DFT results

When the reaction HfCl4 → HfCl3* + Cl* on aminated monoclinic HfO2(001), with 3.8 bridging NH2 and 3.8 bridging OH per nm² (1.06 nm² cell) is calculated with optB88-vdW//r2SCAN+rVV10 (remark: not checked against measurements; the slab has a lower form), the adsorbed-product state energy with respect to the isolated reactants is -1.59 eV.
When the reaction C4H11Si* → C4H9* + H2Si* at a full inhibitor layer of butylsilane (bound by SiH3(nBu) → SiC4H11* + ½ H2; 4.7 per nm²) on clean W(110) (1.48 nm² cell) is calculated with RPBE//r2SCAN+rVV10 (remark: r2SCAN+rVV10 missed its lab check on layers' densities and losses; the products may lie far above their lowest places), the energy change of reaction, with the products still adsorbed is 2.06 eV.
When the reaction Mo(cht)(CO)3 → C10H7MoO3* + H* (by C-H scission, on the surface's metal atoms; Mo(cht)(CO)3 = tricarbonyl(cycloheptatriene)molybdenum) at a full inhibitor layer of ethanol (bound by EtOH → C2H5O* + ½ H2; 6.7 per nm²), less one molecule per cell, on bare TiN(100) (1.78 nm² cell) is calculated with r2SCAN+rVV10 (remark: not checked against measurements; a product has no bond to the surface, and might desorb), the adsorbed-product state energy with respect to the isolated reactants is 0.70 eV.
We ran r2SCAN+rVV10 on the reaction Mo(CO)6 → Mo(CO)5* + CO on (101)-oriented α-cristobalite SiO2 with surface Si–H species at an areal density of 4.9 nm⁻² (1.63 nm² cell) (remark: not checked against measurements) and found that its adsorbed-product state energy with respect to the isolated reactants is 0.84 eV, its overall energy change of reaction from isolated reactants to isolated products is 0.97 eV and its energy cost of desorbing the volatile by-product is 0.12 eV.
We ran r2SCAN+rVV10 on the reaction Ru(tmm)(CO)3 → C7H5O3Ru* + H* (by C-H scission; Ru(tmm)(CO)3 = tricarbonyl(trimethylenemethane)ruthenium) at a full inhibitor layer of (dimethylamino)trimethylsilane (bound by SiMe3(NMe2) → SiC5H14N* + ½ H2; 1.9 per nm²) on clean Ir(111) (1.59 nm² cell) (remark: not checked against measurements; the inhibitors move aside, over an unknown barrier) and found that its adsorbed-product state energy with respect to the isolated reactants is -1.05 eV.
When the reaction O-H* + Ru(EtCp)(dmpd) → O-Ru(dmpd)* + EtCpH (Ru(EtCp)(dmpd) = (2,4-dimethylpentadienyl)(ethylcyclopentadienyl)ruthenium) on a-WO3 surface (4.1 OH nm⁻²) representing the native oxide of tungsten (1.46 nm² cell) is calculated with HSE06-D3(BJ)//r2SCAN+rVV10 (remark: not checked against measurements; one patch of a glass that a learned potential made), the adsorbed-product state energy with respect to the isolated reactants is -0.47 eV, the overall energy change of reaction from isolated reactants to isolated products is 0.33 eV and the energy cost of desorbing the volatile by-product is 0.80 eV.
We ran rev-vdW-DF2//r2SCAN+rVV10 on the reaction Si(NCO)4 → Si(NCO)3* + NCO* at a full inhibitor layer of aniline (bound by aniline → C6H6N* + ½ H2; 2.6 per nm²) on clean Mo(110) (1.54 nm² cell) (remark: not checked against measurements) and found that its adsorbed-product state energy with respect to the isolated reactants is 0.60 eV.
When the reaction Si3H8 → SiH(SiH3)2* + H* (opening one of the surface's Si-Si bonds) on H–Si(110) (every top-layer Si singly H-terminated) (1.25 nm² cell) is calculated with ωB97M-V//r2SCAN+rVV10 (remark: not checked against measurements), the adsorbed-product state energy with respect to the isolated reactants is 0.55 eV.
When the reaction CoCp(CO)2 → C7H4CoO2* + H* (by C-H scission; CoCp(CO)2 = dicarbonyl(cyclopentadienyl)cobalt) on clean Cu(111) (0.88 nm² cell) is calculated with r2SCAN+rVV10 (remark: not checked against measurements), the adsorbed-product state energy with respect to the isolated reactants is -1.15 eV.
When the reaction Mo(PhEt)2 → C16H19Mo* + H* (by C-H scission; Mo(PhEt)2 = bis(ethylbenzene)molybdenum) on bare C54-TiSi2(001) slab (1.57 nm² cell) is calculated with optB88-vdW//r2SCAN+rVV10 (remark: not checked against measurements; a structure isn't fully relaxed; the slab has a lower form), the adsorbed-product state energy with respect to the isolated reactants is -3.04 eV.
When the reaction [C2H5S2]* + Ru(tmm)(CO)3 → [C2H5S2]Ru(tmm)(CO)2* + CO (Ru(tmm)(CO)3 = tricarbonyl(trimethylenemethane)ruthenium) at a full inhibitor layer of 1,2-ethanedithiol (bound by ethanedithiol → C2H5S2* + ½ H2; 3.2 per nm²) on clean Ru(0001) (1.57 nm² cell) is calculated with optB88-vdW//r2SCAN+rVV10 (remark: not checked against measurements), the overall energy change of reaction from isolated reactants to isolated products is 0.52 eV.
When the reaction Ru(PhEt)* + H2 → Ru(H2)* + PhEt on amorphous MoO3 with 4.1 OH per nm² (a model of molybdenum's native oxide), carrying the product of Ru(PhEt)(Et-chd) → Ru(PhEt)* + Et-chd (1.46 nm² cell) is calculated with optB88-vdW//r2SCAN+rVV10 (remark: not checked against measurements; a structure isn't fully relaxed; its electronic state is in doubt; one patch of a glass that a learned potential made; the precursor's own reaction is doubtful), the overall energy change of reaction from isolated reactants to isolated products is 1.35 eV.
When the reaction Mo(PhEt)2 → Mo(PhEt)* + PhEt (Mo(PhEt)2 = bis(ethylbenzene)molybdenum) on 4H-SiC(0001), with one H on each top Si atom (0.98 nm² cell) is calculated with optB88-vdW//r2SCAN+rVV10 (remark: not checked against measurements; a structure isn't fully relaxed; on the hexagonally stacked one of this polytype's two terraces), the overall energy change of reaction from isolated reactants to isolated products is 0.40 eV.
When the reaction O-H* + Ru(EtCp)2 → O-Ru(EtCp)* + EtCpH (Ru(EtCp)2 = bis(ethylcyclopentadienyl)ruthenium) at a full inhibitor layer of (dimethylamino)trimethylsilane (bound by SiMe3(NMe2) + H* → SiC3H9* + C2H7N; 2.3 per nm²), less one molecule per cell, on rutile SnO2(110), hydroxylated (terminal OH: 4.7 nm⁻², bridging OH: 4.7 nm⁻²) (1.29 nm² cell) is calculated with HSE06-D3(BJ)//r2SCAN+rVV10 (remark: not checked against measurements; sensitive to the slab's thickness), the adsorbed-product state energy with respect to the isolated reactants is 0.78 eV and the overall energy change of reaction from isolated reactants to isolated products is 2.23 eV.
We ran r2SCAN+rVV10 on the reaction Hf(NMe2)4 → C8H23HfN4* + H* (by C-H scission, on the surface's metal atoms; Hf(NMe2)4 = tetrakis(dimethylamido)hafnium) at a full inhibitor layer of (dimethylamino)trimethylsilane (bound by SiMe3(NMe2) → SiC5H14N* + ½ H2; 1.9 per nm²), less one molecule per cell, on uncovered cubic TaN(100) in a distorted form (1.54 nm² cell) (remark: not checked against measurements; no path to this product was searched; the ideal slab's distortion is peculiar to this cell) and found that its adsorbed-product state energy with respect to the isolated reactants is -2.05 eV.
We ran rev-vdW-DF2//r2SCAN+rVV10 on the reaction MoO(OH)(acac)2* + H2 → MoHO(OH)(acac)* + Hacac on AlN(0001), with NH2 on three in four of the top Al atoms and NH3 on the rest, carrying the product of N-H* + MoO2(acac)2 → N-MoO(OH)(acac)2* (1.00 nm² cell) (remark: not checked against measurements; the polar slab has an unscreened field; the precursor's own reaction is doubtful) and found that its adsorbed-product state energy with respect to the isolated reactants is -0.03 eV, its overall energy change of reaction from isolated reactants to isolated products is 0.78 eV and its energy cost of desorbing the volatile by-product is 0.81 eV.
When the reaction MoH(C5H5)2* + H2 → MoH2(C5H5)* + CpH on β-Si3N4(0001) with 6.0 OH and 6.0 NH per nm², carrying the product of O-H* + MoCp2H2 → O-MoH(C5H5)2* + H2 (1.50 nm² cell) is calculated with ωB97M-V//r2SCAN+rVV10 (remark: not checked against measurements; the gaseous product is hardly bound there; the slab has a lower form), the adsorbed-product state energy with respect to the isolated reactants is 2.59 eV.
When the reaction O-H* + MoCl5 → O-MoCl4* + HCl at a full inhibitor layer of phenylphosphonic acid (bound by PhPO3H2 + OH* → PC6H6O3* + H2O; 3.6 per nm²) on amorphous Al2O3 with 7.2 OH per nm² (1.11 nm² cell) is calculated with r2SCAN+rVV10 (remark: not checked against measurements; one patch of a glass that a learned potential made; other bonds change too; the slab has a lower form), the adsorbed-product state energy with respect to the isolated reactants is 1.67 eV and the overall energy change of reaction from isolated reactants to isolated products is 1.84 eV.
We ran rev-vdW-DF2//r2SCAN+rVV10 on the reaction Ru(tmm)(CO)3 → C7H5O3Ru* + H* (by C-H scission; Ru(tmm)(CO)3 = tricarbonyl(trimethylenemethane)ruthenium) at a full inhibitor layer of butanal (bound by butanal → C4H7O* + ½ H2; 6.1 per nm²), less one molecule per cell, on bare Co(0001) (1.47 nm² cell) (remark: not checked against measurements; the inhibitors move aside, over an unknown barrier; the reference layer relaxed to a lower form) and found that its adsorbed-product state energy with respect to the isolated reactants is 1.18 eV.
We ran HSE06-D3(BJ)//r2SCAN+rVV10 on the reaction O-H* + HfCp(NMe2)3 → O-Hf(NMe2)3* + CpH (HfCp(NMe2)3 = (cyclopentadienyl)tris(dimethylamido)hafnium) on OH-terminated hexagonal La2O3(0001) at a coverage of 10.0 OH nm⁻² (1.20 nm² cell) (remark: not checked against measurements; other bonds change too; the slab has a lower form; the surface has many forms, and lower ones may exist) and found that its adsorbed-product state energy with respect to the isolated reactants is -1.63 eV, its overall energy change of reaction from isolated reactants to isolated products is -1.12 eV and its energy cost of desorbing the volatile by-product is 0.51 eV.
When the reaction HfCp(NMe2)3 → Hf(C5H5)(NMe2)2* + NMe2* (HfCp(NMe2)3 = (cyclopentadienyl)tris(dimethylamido)hafnium) on clean Pt(111) (1.07 nm² cell) is calculated with r2SCAN+rVV10 (remark: not checked against measurements; its electronic state is in doubt; other bonds change too), the adsorbed-product state energy with respect to the isolated reactants is -3.31 eV.
When the reaction Hf(MeCp)2Me(OMe) → C14H19HfO* + H* (by C-H scission; Hf(MeCp)2Me(OMe) = methoxo(methyl)bis(methylcyclopentadienyl)hafnium) on bare NiAl(110) (0.92 nm² cell) is calculated with rev-vdW-DF2//r2SCAN+rVV10 (remark: not checked against measurements), the adsorbed-product state energy with respect to the isolated reactants is -0.74 eV.